Simulation summary

r2SCAN gives Cl_i in bixbyite yttrium(III) oxide (in the lowest-lying minimum on its diffusion path) (remark: a rival form or path lies close; not checked against measurements) a relaxation volume at charge +1, Fermi level at the top of the valence band of 19.4 Å3 and a relaxation volume for q = +1, EF at the CBM of 23.7 Å3.
r2SCAN+rVV10 predicts that the band of the bend of SiH bonded to three Si (4 modes per cell) at the reacting site before the step Cl* + H* → HCl(g) (at two bonded surface atoms (Ge-Cl and Ge-H)) on otherwise H-terminated Si(110) (computational cell 1.3 nm² in area) (remark: not checked against measurements) has a surface-normal component of the infrared intensity per cell of 1.7 km/mol.
r2SCAN gives an O atom (bonded to 1 Ga and 3 Zn; 2.84 Å from the defect) at an O vacancy with one H 3.5 Å away (charge -1; as H on metal; the missing O was bonded to 2 Ga and 1 Zn; the metals nearest to the vacant site are Ga at 1.3 Å, Ga at 1.8 Å, Zn at 2.1 Å, Ga at 3.2 Å and Ga at 3.5 Å) in a-Ga-Zn-O (cation ratio Ga:Zn = 2:1) (remark: not checked against measurements; a learned potential made the glass; metals trap two of the electrons; without the cell's charged background, about 0.2 eV higher per unit of positive charge; with the core hole its sign may differ) an initial-state oxygen 1s core-electron binding energy minus its mean value in the film without defects of 0.03 eV and an initial-state oxygen 1s core-electron binding energy minus that of the same atom without the defect of -0.03 eV.
optB86b-vdW on r2SCAN geometries gives Li dissolved in orthorhombic rhodium silicide in No. 62 (chemical-potential range limited by precipitation of the pure elements or by vacancies forming spontaneously, without other compounds as competing phases) (remark: the same calculation in r2SCAN missed its lab check) an activation energy for Si-vacancy-mediated diffusion at equilibrium under Rh-rich conditions, referenced to the most stable site of 2.02 eV and a Si-rich equilibrium activation enthalpy of diffusion via V_Si, with its most stable site as the zero of energy of 5.24 eV.
LDA on r2SCAN+rVV10 geometries gives a short-circuited W(110)/ZrO2(001)/W(110) capacitor with a polar Pca2_1 film (8 cation planes thick, bcc W strained to fit the film, abrupt single-domain model, polarization counted from cubic fluorite, with 1/2 O removed for each outermost cation at its top interface, at the top electrode) (remark: the same calculation in r2SCAN+rVV10 missed its lab check; includes any change in the interface's bonding) a switching-induced shift of the electron injection barrier (P away from minus toward the electrode) of 0.03 eV.
LAK on r2SCAN geometries gives a Ga atom (with a share of the trapped electrons; neighbours O at 1.88, 1.92 and 1.93 Å; nearest metal Ga at 2.53 Å; 2.83 Å from the defect) at interstitial H (charge -1; as a hydroxyl; nearest metals Ga at 2.5 Å, Ga at 2.6 Å, In at 2.6 Å, Ga at 2.8 Å and In at 2.8 Å) in a-In-Ga-O (cation ratio In:Ga = 1:2) (remark: such values missed their lab check; a learned potential made the glass; metals trap two of the electrons, and in HSE06 such forms are almost never as stable as charge +1; includes a lasting rearrangement of the glass) a ⁷¹Ga NMR quadrupolar coupling parameter C_Q of -16.3 MHz and an electric field gradient asymmetry parameter of 0.64.
RPBE gives tetragonal niobium trialuminide in No. 139 (D0_22 structure, biaxial tension in (001) with ε₁₁ = ε₂₂, σ₃₃ = 0 along the plane normal) an in-plane Cauchy stress (σ1 + σ2)/2 under 12% biaxial strain of 20.2 GPa, an in-plane Cauchy stress (σ1 + σ2)/2 under 14% biaxial strain of 20.6 GPa, an in-plane Cauchy stress (σ1 + σ2)/2 under 15% biaxial strain of 20.3 GPa and an in-plane Cauchy stress (σ1 + σ2)/2 under 16% biaxial strain of 19.6 GPa.
r2SCAN+rVV10 gives an O atom (in a molecule with no bond to the surface; bonded to C and Si; accepting 2 H bonds from O) of intact adsorbed SiMe3(OEt) on hydroxylated α-Al2O3(0001), with 15.3 bridging OH per nm² (coverage 0.73 per nm²) a bonded O–C distance of 1.43 angstrom, a bonded O–Si distance of 1.67 angstrom, a length of the shortest hydrogen bond accepted from O (H to acceptor) of 1.93 angstrom and a vertical offset Δz from the highest non-H atom of the pre-adsorption surface of 2.6 angstrom.
r2SCAN predicts that a near-interface H interstitial at SiO2 on GaN(1-100) (3.3 Å inside a-SiO2 from interface 1, coordinated by 1 O (q = +1) or 1 Si (q = -1)) (remark: one site in one model; one charge is only metastable; its depth differs with its charge; the same calculation in HSE06 missed its lab check) has a (+1/0) charge transition level above the VBM of GaN of 3.99 eV and a (+1/-1) charge transition level above the VBM of GaN of 2.49 eV.
RPBE on r2SCAN geometries predicts that Ge diffusion via vacancies in hexagonal titanium diboride in No. 191 (replacing titanium, with a titanium-site vacancy as its partner) (remark: the same calculation in r2SCAN missed its lab check; may not be converged with the cell's size) has a diffusion activation energy at constant vacancy concentration of 3.94 eV.
r2SCAN with HSE06 band edges gives As on O's site in rhombohedral YOF in R-3m (remark: an unsure finite-size correction; the host's gap may be too narrow; this method missed its lab check) a (5+/3+) charge transition level above the VBM of 2.56 eV and a (5+/3+) charge transition level below the CBM of 4.08 eV.
r2SCAN predicts that C interstitial near the interface of SiO2 on the (0001) and (000-1) faces of 4H-SiC, model 3 (4.9 Å deep in amorphous SiO2, counted from interface 1 (Si face (0001) of 4H-SiC), coordinated by 1 O and 1 Si at charge +2, by 1 O and 2 Si at charge -1) (remark: one site in one model; includes a wider rearrangement of the stack; the same calculation in HSE06 missed its lab check) has an ε(0/-1) − E_VBM, 4H-SiC of 2.17 eV.
DD-PBE0 on HSE06 geometries predicts that S_O in β-gallia in No. 12 (charge +3, spin 1/2, on the O site with 3 Ga at a mean 1.91 Å, about C1 symmetry, nucleus: S with 1 O at 1.58 Å and 2 Ga at 2.36 to 2.51 Å, part of the defect and with the most spin) (remark: this charge is never the stable one; the isotropic part lacks core polarization) has an A_iso(³³S) of 28.9 MHz and a b(³³S) [A∥ = a + 2b] of 68.0 MHz.
optB88-vdW on rev-vdW-DF2 geometries gives an ordered monolayer of the carboxylic acid C13H23F3O2 (R-COOH → RCOO* + ½ H2, R = 12,12,12-trifluorododecyl) on clean copper (100) surface (molecules packed at 4.51 per nm², 2 to a cell) (remark: not checked against measurements; noisy by about 0.05 eV) a bare-surface work function Φ0 of 4.85 eV.
HSE06 on r2SCAN geometries predicts that an O atom (neighbours In at 2.02 Å (which has 5 O), In at 2.03 Å (6 O), Zn at 2.09 Å (5 O); 3.99 Å from the defect) at an O vacancy (charge +2; the missing O was bonded to 4 In; nearest metals In at 2.0 Å, In at 2.6 Å, In at 2.6 Å, In at 2.7 Å and In at 3.6 Å) in amorphous mixed oxide of indium, gallium and zinc in the atomic proportions 4:1:1 (remark: such values missed their lab check; a learned potential made the glass; includes a lasting rearrangement of the glass; the sign means little, as η is near 1) has a C_Q(¹⁷O) of -4.10 MHz and an electric field gradient asymmetry parameter of 0.94.
r2SCAN+rVV10 predicts that the etch step (*Ge)(*GeH)2GeF + HF(g) + NH3(g) → (*GeH)2GeF2 + *GeH + NH3(g) (HF breaking the Ge-Ge back bond, with NH3 as the proton's relay) on Ge(110):H (1 H per top Ge) (simulation box with 1.36 nm² in-plane area) (remark: the saddle covers only a later part of the step) has a zero-point energy correction to the barrier relative to the adsorbed reactant of -0.12 eV and a zero-point energy correction to the TS energy with respect to the isolated reactants of 0.04 eV.
HSE06-D3(BJ)//r2SCAN+rVV10 gives the reaction CH3* + H* → CH4(g) (recombinative desorption) at two top atoms that face each other across a trough (Ga-CH3 and As-H) on otherwise clean GaAs(110) surface (slab model with a 1.35 nm² lateral cell) (remark: not checked against measurements) a reaction energy with products at infinite separation of -0.53 eV, a reaction energy to the adsorbed products, before desorption of -0.76 eV and an energy needed to release the adsorbed product into the gas phase of 0.23 eV.
r2SCAN+rVV10 gives a free-standing 6-cation-layer film of hexagonal P-3m1 La2O3 with (0001) faces (indexed on a 3.9 × 3.9 × 6.1 Å cell, 2×2 cell, bare, doped with 1 Si for La and 1 N for O per 53 Å² cell, dopants in the second cation layer) (remark: not checked against measurements) a mean change on doping in the bond vectors of cation layer 1, counted from the face near the dopants of 0.31 angstrom, a mean change on doping in the bond vectors of cation layer 2, counted from the face near the dopants of 0.59 angstrom, a mean change on doping in the bond vectors of cation layer 3, counted from the face near the dopants of 0.18 angstrom, a mean change on doping in the bond vectors of cation layer 4, counted from the face near the dopants of 0.06 angstrom, a mean change on doping in the bond vectors of cation layer 5, counted from the face near the dopants of 0.04 angstrom and a mean change on doping in the bond vectors of cation layer 6, counted from the face near the dopants of 0.04 angstrom.
DD-r2SCAN + one-dimensional multiphonon theory with HSE06 coupling gives Ir on In's site in bixbyite In2O3 in Ia-3 (on the In site with 6 O neighbours at a mean 2.18 Å, net spin 3 μB at charge +3 and 2 μB at charge +2) (remark: the host also self-traps holes; the repulsion is overstated; such values missed their lab check badly, and real capture can be far faster) a σp(T = 300 K) for direct multiphonon capture of a hole at a defect of charge +2 of 1.1e-24 cm².
r2SCAN predicts that monoclinic Cu6 Sn5 in No. 15 (η′-phase structure, axes b < c < a, β = 98°, in shear on (110) along [1-10], other stresses relaxed) has a strain normal to the shear plane at 19.2% shear strain of 2.0 % and a strain normal to the shear plane at 21% shear strain of 1.9 %.
LAK on r2SCAN geometries predicts that a Ga atom (bonded to 4 O; 3.12 Å from the defect) at interstitial H (charge -1; as H on metal; nearest metals Zn at 1.7 Å, Zn at 1.8 Å, Ga at 3.1 Å, Zn at 3.1 Å and Ga at 3.2 Å) in amorphous In-Ga-Zn oxide (In:Ga:Zn = 3:2:1) (remark: such values missed their lab check; a learned potential made the glass; usually not the lowest form at this charge; the sign means little, as η is near 1) has a ⁷¹Ga NMR quadrupolar coupling parameter C_Q of -15.9 MHz.
r2SCAN+rVV10 predicts that initially bare NbN(100) after replacing 1.3 N per nm² with O (periodic surface cell, 0.78 nm² in area) (remark: a rebuilt layer, which a real surface needn't reach) has a number of severed backbonds in the slab cell of 1.
HSE06 on r2SCAN+rVV10 geometries gives rocksalt-structured Al0.75Sc0.25N with 2.08% of its cation sites taken by Ca and 2.08% by Si (cell and ions relaxed to zero stress, single Al34Sc12SiCaN48 SQS cell) (remark: not checked against measurements) a valence-band maximum relative to that of the wurtzite phase, aligned at the anions of 1.11 eV and a CBO with respect to the wurtzite phase (anion-aligned, positive if higher than in wurtzite) of -0.82 eV.
LC-ωPBE-D3(BJ)/SMD//B3LYP-D4 predicts that HF2⁻ attack on a ScCl2(H2O)-NHSc(OH)2(H2O) cluster representing ScN with Sc–N bond rupture in aqueous medium (3 added explicit waters, c(etchant) = 1 mol/L, via initial addition of the new group to the metal) (remark: this method missed its lab check; rough, as its top isn't a saddle; the metal has fewer neighbors than in many solids, so may react far more easily than its film; the metal may hold too few waters; ωB97M-V's barriers on metals are below measured ones; forms with a further bridge, which can be much lower, were left out) has a Gibbs free energy barrier at 25 °C (largest rise from the reactants or any preceding minimum) of 57.6 kJ/mol and a log10 of the per-bond transition state theory rate in s⁻¹ at 25 °C in 1 M etchant of 2.7.
r2SCAN+rVV10 gives the reaction H2O(g) + C2H5* → OH* + C2H6(g) (exchange with a surface group; the molecule's H atom bonds to the surface group's C atom, and the rest of the molecule stays on the surface) at a surface Al atom on otherwise H-covered AlN(0001) (H on three top atoms in four, a neighbouring Al bears H, 1.00 nm² cell) (remark: not checked against measurements; the surface rearranged as it relaxed) a ΔE_ads of the pre-reaction complex (negative when bound) of -2.18 eV, an energy of the separated products relative to the separated reactants of -1.63 eV, a reaction energy ΔEr before product desorption, referenced to the separated reactants of -2.37 eV and an energy change on desorption of the product molecule (adsorbed → gas) of 0.74 eV.
PBEsol gives atomic oxygen adsorbed on the (110) surface of cubic nickel monoaluminide in No. 221 ((5 4 -1) stepped surface, unreconstructed, step direction [1-11], terrace width 10.5 Å, one O every 9.9 Å along the step, O at the step bonding to 1 edge Al, 1 terrace Al and 1 edge Ni) (remark: not checked against measurements) an E − E(most stable terrace site) of -0.29 eV.
r2SCAN+rVV10 gives a short-circuited Mo(110)/wurtzite Al0.67Sc0.33N(0001)/Mo(110) capacitor (8 cation planes thick, ordered alloy with zigzag chains of the rarer cation, bcc Mo strained to fit the film, single domain, with 1/3 F added for each outermost cation at its top interface, polarized away from the top interface) (remark: not checked against measurements) an average out-of-plane polar off-centering of cations relative to anions in the bulk of 0.50 angstrom.
r2SCAN predicts that the nearest metal to an H on metal at an O vacancy holding one H (charge +1) in amorphous mixed oxide of indium, gallium and zinc in the atomic proportions 10:1:1 (remark: such values missed their lab check, which had only other elements; a learned potential made the glass) has a mean magnitude of the ¹¹⁵In quadrupolar coupling constant C_Q over 15 sites where that atom is In of 196 MHz, a minimum magnitude of the ¹¹⁵In quadrupolar coupling constant C_Q over 15 In sites of 64 MHz, an unsigned quadrupolar coupling C_Q of the ¹¹⁵In nucleus, greatest value among 15 sites where the species is In of 403 MHz, a standard deviation (1σ) of the magnitude of the ¹¹⁵In quadrupolar coupling constant C_Q over 15 In sites of 96 MHz and a ¹¹⁵In NQCC magnitude abs(C_Q), averaged over the 10 sites where it is bonded to 4 O and 1 H of 202 MHz.
optB88-vdW//rev-vdW-DF2 predicts that CHOH(ads) → CH(ads) + OH(ads) on Mo/Si-terminated t-MoSi2(110) (remark: not checked against measurements) has a reaction energy relative to isolated adsorbed species, without coadsorbate interactions of -2.02 eV.
ωB97X-D3(BJ) predicts that the transition state of the gas-phase ligand exchange TiF4 + In(CH3)3 → Ti(CH3)F3 + In(CH3)2F (singlet path) has a breaking titanium–fluorine bond distance of 1.92 angstrom, a Mayer bond order for the Ti-F bond being cleaved of 0.57, a breaking indium–carbon bond distance of 2.38 angstrom, a Mayer bond order for the In-C bond being cleaved of 0.36, a bond-forming Ti···C distance of 2.32 angstrom and a Mayer's bond order for the nascent titanium-carbon bond of 0.69.
harmonic transition-state theory on optB88-vdW//rev-vdW-DF2 gives RhF6* + Si* → RhF5* + SiF* on Rh(111) predosed to 9.9 Si per nm² (slab area 1.01 × 10⁻¹⁴ cm² per cell) (remark: the same calculation in rev-vdW-DF2 missed its lab check on clean surfaces' barriers; an adsorbed state may be short-lived; it may split as it lands; the surface itself rearranges; only an estimate, as no saddle converged; may be too fast, as any rise to the separated fragments isn't counted) a 200 °C forward rate constant per site at unit coverages, log10(k/s⁻¹) of 5.9, a 300 °C forward rate constant per site at unit coverages, log10(k/s⁻¹) of 7.0 and a 400 °C forward rate constant per site at unit coverages, log10(k/s⁻¹) of 7.9.
harmonic transition-state theory on RPBE//rev-vdW-DF2 predicts that MoO2I2(ads) → MoOI2(ads) + O(ads) on Mo(110) at a NH precoverage of 10.7 nm⁻² (slab area 1.12 × 10⁻¹⁴ cm² per cell) (remark: the saddle has no imaginary mode on a rigid slab; the layer rearranges into a higher form than its reference, and a lower one may exist; may be too fast, as any rise to the separated fragments isn't counted) has a log10 of the reactive sticking coefficient at 300 °C, neglecting site blocking by the layer of -4.1.